First-principles data

Within r2SCAN+rVV10, triclinic Hg3Cd8FeTe12 (P1) is found to have an elastic shear modulus of 14 GPa and a Young's modulus of 37 GPa.